First-principles data

TiAgAl3 in #156 by PET-MAD-S 1.6 (machine-learned potential) => second-order elastic constant C44 41.38 GPa, ν (Hill average) 0.303, longitudinal wave velocity of the polycrystalline aggregate 5.974 km/s, aggregate shear-wave velocity V_S 3.176 km/s, Debye temperature from elastic constants 404.3 K
ordered AlSe0.5S0.5 in #11, constrained to the Ga2SeS lattice by DFT (LDA) => calculated E_gap 0.89 eV
CdBi2S4 in #166, uniaxial strain ∥ [1-100]: -1.5% by PBEsol+D3(BJ) => average volume per atom 22.6 A^3/atom
MoVTe4 in #164, -2% (0001) biaxial strain by rev-vdW-DF2 => calculated E_gap 0.00 eV